Calculated properties

compound	symmetry	case	theory	remark	result
a-InGaZnO4 at a low density of 4.75 g/cm³	-	O atom (of a hydroxyl; neighbours Zn at 1.91 Å (which has 4 O), In at 2.26 Å (4 O); H at 0.977 Å; 0.98 Å from the defect) at interstitial H (charge -1; as a hydroxyl; nearest metals Zn at 2.3 Å, Ga at 2.3 Å, In at 2.6 Å, In at 2.8 Å and In at 2.8 Å)	r2SCAN	not checked against measurements; a learned potential made the glass; it may ionize in a larger cell; metals trap two of the electrons, and in HSE06 such forms are almost never as stable as charge +1; includes a lasting rearrangement of the glass; without the cell's charged background, about 0.2 eV higher per unit of positive charge; with the core hole its sign may differ	initial-state O 1s binding energy relative to the average for oxygen in the defect-free film -0.53 eV; initial-state ΔBE(O 1s) vs. the same atom without the defect -0.15 eV
clean Cu2O(111) surface	-	ligand transfer O* + NbF5 → O-NbF4* + F*, which hands F to a top Cu atom (originally bonded to 1 O), 1.24 nm² cell	r²SCAN+rVV10	not checked against measurements	energy change from the separated reactants to the product -1.23 eV
perovskite BaTiO3 with 2 La substituting for Ba and 1 Ba vacancy per 8 formula units	-	lowest arrangement found, stress-free, space group Cm, pseudocubic axes a ≤ b ≤ c, single domain at 0 K and fixed strain	PBEsol	the same calculation in r2SCAN+rVV10 missed its lab check; functionals disagree on how polar it is; seems to include a switch that may be irreversible; the cell is polar, so this may be a frozen ferroelectric's response	dielectric constant along a between fields of ±1 MV/cm 280; field-induced polarization along a at 1 MV/cm (stiffer sense) 9.57 μC cm⁻²; dielectric energy density under 1 MV/cm applied in the less polarizable sense along a 4.14 J/cm³; P_ind at 1 MV/cm along the more polarizable of +a and −a 39.75 μC cm⁻²; energy-storage density W at E = 1 MV/cm (E ∥ a, softer sense) 4.66 J/cm³
gaseous BH2Br⁻	-	doublet, anion of: bromoborane	ωB97X-D3(BJ)	-	harmonic frequency 1 of 6 (lowest to highest) 464 cm^-1; harmonic frequency 2 of 6 (lowest to highest) 639 cm^-1; harmonic frequency 3 of 6 (lowest to highest) 784 cm^-1; harmonic frequency 4 of 6 (lowest to highest) 1106 cm^-1; harmonic frequency 5 of 6 (lowest to highest) 2480 cm^-1; harmonic frequency 6 of 6 (lowest to highest) 2582 cm^-1
gas-phase dissociative ionization e⁻ + GaMe2(NC4H8) → GaMe(NC4H8) + CH3⁺ + 2 e⁻	-	ligand: pyrrolidino	PBE0-D3(BJ)//ωB97X-D3(BJ)	not checked against measurements	0 K thermochemical limit for the reaction 13.17 eV
wurtzite ZnO(0001) slab prefluorinated with 5.6 bridge-site F/nm² and then modified by substituting 2 F for each of 5.5 O/nm²	-	1.08 nm² cell	r²SCAN+rVV10	the polar slab has an unscreened field	number of cleaved back bonds in the supercell 0.0
amorphous In2O3	-	In atom (bonded to 6 O; to 5 O without the defect; 3.91 Å from the defect) at interstitial H (charge -1; as a hydroxyl; nearest metals In at 2.2 Å, In at 2.4 Å, In at 2.5 Å, In at 3.0 Å and In at 3.4 Å)	r2SCAN	such values missed their lab check, which had only other elements; a learned potential made the glass; it may ionize in a larger cell; metals trap two of the electrons, and in HSE06 such forms are almost never as stable as charge +1	¹¹⁵In quadrupolar coupling constant C_Q 305 MHz; η_Q 0.48
α-quartz SiO2(0001) with a surface F density of 9.7 nm⁻²	-	etch step (*O)2SiF2 + CHF3(g) → (*O)SiF3 + *OCHF2 (CHF3 breaking the Si-O back bond), 1.44 nm² cell	r²SCAN+rVV10	so low a frequency is only rough	lower bound on the imaginary frequency of the transition state 141 cm^-1
calcium- and tin-codoped wurtzite AlN, with 8.33% and 8.33% of cation sites occupied, respectively	-	stress-free, one quasi-random Al40Ca4Sn4N48 cell	LDA	the same calculation in r2SCAN+rVV10 missed its lab check	kt2 (electromechanical coupling) 8.4 %
polar orthorhombic HfO2 (space group 29) with cation-site Lu at 12.5% and compensating O vacancies on 3.12% of the O sublattice	-	stress-free, one quasi-random Hf28Lu4O62 cell, single domain, axis 1 the long one and 3 along the polarization as counted from fluorite	r²SCAN+rVV10	not checked against measurements	piezoelectric stress coefficient e33 -0.64 C m⁻²; piezoelectric stress coefficient e31 -0.01 C m⁻²; piezoelectric stress coefficient e32 -1.04 C m⁻²; piezoelectric stress coefficient e15 0.24 C m⁻²; piezoelectric stress coefficient e24 0.67 C m⁻²
H-covered 4H-SiC(11-20)	-	reaction H* + H* → H2(g) (recombinative desorption) at two bonded surface atoms (Si-H and C-H), 1.07 nm² cell	HSE06-D3(BJ)//r²SCAN+rVV10	r2SCAN+rVV10 missed its lab check on barriers	E_act 3.52 eV; activation energy of the reverse reaction starting from the adsorbed products 0.48 eV
gas-phase reaction ZnMe(NEtMe) → ZnHMe + MeN=CHMe	-	-	ωB97M-V//PBE0-D3(BJ)	not checked against measurements	ΔH_rxn at 298 K 85.5 kJ mol⁻¹; reaction free energy at 298 K and 1 bar 43 kJ mol⁻¹; reaction free energy at 500 K and 1 bar 11 kJ mol⁻¹; reaction free energy at 700 K and 1 bar -21 kJ mol⁻¹
amorphous Al2O3 layer contacted on both sides by Mo(110)	-	Mo atom (bonded to 2 O at 2.11 to 2.19 Å and 7 Mo at 2.68 to 3.18 Å; in the electrode's outer plane) in a stack	LAK ΔSCF on r²SCAN geometries	atoms' shifts narrowly missed their lab check; one small model of the interface; the stack has a lower, rebuilt form	Fermi-level-referenced Mo 3d5/2 binding energy (calibrated with one measured line) 228.27 eV; ΔBE (Mo 3d, vs. electrode-interior mean) 0.15 eV
unsupported 5-cation-layer (111) slab cleaved from ferroelectric o-ZrO2 (Pca21)	-	polar axis c, with 2 × (O replaced by NH) on each face per 46 Å² cell	r²SCAN on r²SCAN+rVV10 geometries	not checked against measurements	polymorph energy of the bulk from which the slab was cut, measured from the monoclinic (P21/c) bulk 50.0 meV per cation
amorphous phase of In-Ga-Zn-O with 2:1:2 cation stoichiometry	-	O atom (bonded to 2 In and 1 Ga at 1.82 to 2.11 Å), defect-free, quenched sample 4	LAK on r²SCAN geometries	such values missed their lab check; a learned potential made the glass	¹⁷O NMR quadrupolar coupling parameter C_Q 4.47 MHz
Co(CH3C(CH2)CH3)Cl adsorbed on Al/Co-terminated CoAl(110)	-	-	rev-vdW-DF2	this method missed its lab check	formation energy taking Co(s), CH4(g), HCl(g) and H2(g) as the reference states 1.75 eV
a 6-atom Ni cluster on monolayer MoSe2	-	unreacted with the surface	PBEsol	the same calculation in r2SCAN+rVV10 missed its lab check; the flat form isn't level	energy of the heaped or upright form less the flat-lying form -0.39 eV
gaseous S3	-	name: trisulfur	B2GP-PLYP-D3(BJ)//ωB97X-D3(BJ)	not checked against measurements	AIE (cation rearranges) 9.19 eV; VEA 2.19 eV; VDE (anion) 2.75 eV
amorphous In-Ga-Zn oxide (In:Ga:Zn = 2:2:1)	-	O atom (bonded to 1 In, 1 Ga and 1 Zn; 2.89 Å from the defect) at interstitial H (charge +1; as a hydroxyl; nearest metals Ga at 2.4 Å, In at 2.5 Å, Ga at 2.7 Å, Ga at 2.8 Å and In at 3.2 Å)	r2SCAN	such values missed their lab check; a learned potential made the glass; the sign means little, as η is near 1	¹⁷O NMR quadrupolar coupling parameter C_Q 4.64 MHz; η_Q 0.95
interstitial H in a non-crystalline In-Ga-Zn mixed oxide (In:Ga:Zn = 1:3:2 by moles of metal)	-	-	HISS	a learned potential made the glass; not checked against measurements; some of its traps are shallow in r2SCAN, and may ionise in a larger cell	σ[ε(+1/-1)], site-to-site 0.17 eV; standard deviation among sites of the charge-state transition level (+1/-1), after any energetically downhill hop in either charge state 0.17 eV
hexagonal AlN	P6_3mc, hexagonal	slip by 1/3[1-100] on the (0001) plane, in the glide set, with 10×10²⁰ free holes per cm³	LDA on r²SCAN geometries	not checked against measurements	γ_us (normal relaxation only) 2155 mJ/m²; generalized stacking fault energy (GSFE) at the end of the slip path, relaxed only normal to the fault plane 200 mJ/m²
amorphous phase of In-Ga-Zn-O with 4:2:3 cation stoichiometry	-	O atom (bonded to 3 In; 3.03 Å from the defect) at interstitial H (charge -1; as a hydroxyl; nearest metals Zn at 2.6 Å, In at 2.6 Å, In at 2.7 Å, Ga at 2.8 Å and Ga at 3.1 Å)	HSE06 on r²SCAN geometries	such values missed their lab check; a learned potential made the glass; it may ionize in a larger cell; metals trap two of the electrons, and in HSE06 such forms are almost never as stable as charge +1	¹⁷O NMR quadrupolar coupling parameter C_Q 5.69 MHz
adsorbed SiHCH3 on the silicon-terminated (210) surface of TiSi (indexed with b < c < a)	-	-	rev-vdW-DF2	this method missed its lab check	reaction energy to form it from the gases CH4, SiH4 and H2 -0.47 eV
Al substituting for Si at the B20 CoSi(001)/O-terminated α-quartz SiO2(0001) coincidence interface	-	substituting on the most compressed Si site, one solute atom per 1.54 nm², matched at 8:7 surface cells, rotated by 0°, SiO2 strained by 2.9% and 1.8%	r2SCAN	not checked against measurements; an idealized interface, with no sites tried inside the SiO2; the partner has distorted; the host has moments that may be an artifact; the interface was relaxed in a higher electronic state	impurity segregation energy with respect to a substitutional lattice site in bulk CoSi (negative if bound) 0.40 eV